First-principles data

| compound | space group | method | remark | net spin moment [μB/atom] |
|---|---|---|---|---|
| AgBa<sub>2</sub>O<sub>3</sub> | #63 | DFT (r2SCAN) | - | 0.0 |
| In<sub>4</sub>Ru<sub>2</sub>Gd<sub>3</sub> | #174 | DFT (r2SCAN) | the magnetic order is undecided | 2.5 |
| Fe<sub>2</sub>ZrSiC | #63 | DFT (r2SCAN) | - | 0.0 |
| Hf<sub>5</sub>Si<sub>4</sub> | #92 | DFT (PBEsol) | - | 0.0 |
| CdSiN<sub>2</sub> | #33 | DFT (r2SCAN) | - | 0.0 |
| Zn<sub>4</sub>Rh<sub>2</sub>Pr | #136 | DFT (r2SCAN) | 4f moments left out | 0.0 |
| PbLa<sub>2</sub>HO | #119 | r2SCAN+rVV10 | - | 0.0 |
| Ho<sub>2</sub>TeSe<sub>2</sub> | #70 | r2SCAN+rVV10 | 4f moments left out | 0.0 |
| LaCu5Ga7 | Imm2 | DFT (r2SCAN) | - | 0.0 |
| ordered Hg<sub>0.2</sub>Cd<sub>0.8</sub>Te | #160 | r2SCAN+rVV10 | - | 0.0 |
| GaPd<sub>3</sub>Li<sub>4</sub> | #160 | DFT (r2SCAN) | - | 0.0 |
| Pt<sub>3</sub>Y<sub>4</sub> | #148 | DFT (r2SCAN) | - | 0.0 |